Simulation summary

Crystal, System, Theory, Remark, Result
gaseous TeMe(NEt2), name: (diethylamido)(methyl)tellurium, ωB97M-V//ωB97X-D3(BJ), the ion is at best metastable, cation relaxation energy (E_relaxed − E_neutral geometry) -0.75 eV
gaseous CoCp(CO)(CNMe), name: carbonyl(cyclopentadienyl)(methyl isocyanide)cobalt, ωB97M-V//ωB97X-D3(BJ), -, cation relaxation energy (E_relaxed − E_neutral geometry) -0.40 eV
gaseous NbCl5(NMe3), name: pentachloro(trimethylamine)niobium, ωB97M-V//ωB97X-D3(BJ), -, change in cation energy upon optimization from the neutral structure to loosely bound fragments -2.09 eV; anion relaxation energy (E_relaxed − E_neutral geometry) -0.39 eV
gaseous InMe2(iPr-amd), "name: (N,N'-diisopropylacetamidinato)dimethylindium", ωB97M-V//ωB97X-D3(BJ), -, cation relaxation energy (E_relaxed − E_neutral geometry) -0.33 eV
gaseous Zr(tBu)(OMe)3, name: (tert-butyl)trimethoxozirconium, ωB97M-V//ωB97X-D3(BJ), -, cation relaxation energy (E_relaxed − E_neutral geometry) -0.78 eV
gaseous CoH(cod), "name: (1,5-cyclooctadiene)hydridocobalt", ωB97M-V//ωB97X-D3(BJ), a ground state's spin is unsure; spin-contaminated, ΔE for cation relaxation from the neutral equilibrium structure to a rearranged structure -0.44 eV
gaseous MoCl(NCMe)2, name: bis(acetonitrile)chloromolybdenum, ωB97M-V//ωB97X-D3(BJ), -, ΔE for cation relaxation from the neutral equilibrium structure to a rearranged structure -1.27 eV; anion relaxation energy (E_relaxed − E_neutral geometry) -0.39 eV
gaseous Hf(OMe)4(OMe2), name: (dimethyl ether)tetramethoxohafnium, ωB97M-V//ωB97X-D3(BJ), -, ΔE for cation relaxation from the neutral equilibrium structure to a rearranged structure -1.25 eV
gaseous MoCl5(thf), name: pentachloro(tetrahydrofuran)molybdenum, ωB97M-V//ωB97X-D3(BJ), -, cation relaxation energy (E_relaxed − E_neutral geometry) -0.18 eV; anion relaxation energy (E_relaxed − E_neutral geometry) -0.32 eV